pyrochlore Lu2Ti2O7 (space group Fd-3m) was studied in r²SCAN, where its theoretical density equals 7.41 g cm⁻³, its formation energy with respect to competing phases equals 19 meV per atom and its crystal binding energy relative to isolated atoms equals 7.04 eV atom⁻¹. Experiment gives it a density of 7290 kg/m³, or 7.29 g/cm³. Within r²SCAN, orthorhombic Rh$_{5}$Sc$_{2}$Si (space group Cmmm, No. 65) is found to have a theoretical density of 9.04 g cm⁻³, a formation energy with respect to competing phases of 14 meV per atom, a crystal binding energy relative to isolated atoms of 5.91 eV atom⁻¹ and a density of states at the Fermi level of 0.49 per eV per atom.